Task: estimate the r2SCAN meta-GGA result for a Ga substitutional on Ni (Ga$_{\mathrm{Ni}}$) in tetragonal PtNiCu$_6$ (space group P4/mmm, no. 123) (1 in every 4 substituted).
Answer: DOS near E$_F$ (about ±0.4 eV) 0.359 states/eV per atom

Task: estimate the GGA-PBE result for the neutral indium vacancy in ordered In0.5Ga0.5AlO3 (space group R3, #146) (40-atom simulation cell).
Answer: avg. 1NN radial relaxation around the defect (+ outward, − inward) 0.105 Å and maximum atomic displacement in the host lattice 0.234 Å

Task: estimate the PBEsol+SOC result for the (11-20) surface of SnCSi6 (space group R3m) (7.5 Å film).
Answer: DOS near E$_F$ (about ±0.2 eV) 0.210 states/eV per atom

Q: What does r2SCAN meta-GGA give for the (10$\bar{1}$0) hexagonal NbSiC$_2$ surface (space group P6$_3$mc, no. 186) (8.2-Å-thick slab)?
A: The computed bandgap is 0.00 eV.